Formula  Space group  Case  Method  Remark  ΔH_f [eV per atom]
BiScO3 (bismuth scandate)  Pcca  -  DFT (PBEsol)  -  -2.39
C2 Fe1 Zr1  P4/nmm  -  PET-OMat-S (machine-learned potential)  -  -0.38
HfTaSTe3  P3m1  -  MS-PBEl  doubtful: it includes the strain energy of another functional's geometry  -0.64
Bi2 La1 Si1  P4/mmm  -  RPA@r2SCAN  -  -0.28
Ag1 Cu1 Ta1  P4/nmm  -  DFT (PBEsol)  -  0.07
Ca3 N1 P2 Y1  Immm  -  WC  doubtful: it includes the strain energy of another functional's geometry  -1.31
Ag1 Bi1 Se4 Si1  C2  ordered variant in C2  DFT (PBEsol)  -  -0.24
Mn3 Os1 Si4 Y2  P-4m2  -  DFT-LDA  doubtful: it includes the strain energy of another functional's geometry  -0.65